[DFT (r2SCAN)] Sr8Fe3N8 [C2/m] (remark: metallic, and in good metals electrons carry most of the heat): Pugh's ductility index (B/G) = 1.82, longitudinal acoustic velocity = 5.02 km s⁻¹, transverse acoustic velocity = 2.83 km s⁻¹, Debye sound velocity vD = 3.15 km s⁻¹, Debye temperature = 352 K, κL,min = 0.84 W m⁻¹ K⁻¹